| Formula | Symmetry | Theory | r2SCAN band gap without spin-orbit coupling [eV] |
|---|---|---|---|
| SnSr2Se3 | P-3m1 | DFT (r2SCAN) | 1.67 |
| AuInZrTe3 | P21/m | DFT (r2SCAN) | 0.09 |